Simulation summary

Ba2Ag2Al2GaSn3 (No. 5)
functional: BEEF-vdW
remark: doubtful: it includes the strain energy of another functional's geometry
energy of mixing ΔE_mix (reference states: BaAgAlGa2 and BaAgAlSn2, both in space group Imm2): -8.085 meV/atom